Calculated properties

DFT-LDA predicts that Mn$_3$PdC (space group Pm$\bar{3}$m, cubic) (remark: not the ground state; doubtful) has an atomic volume of 10.3 Å³/atom.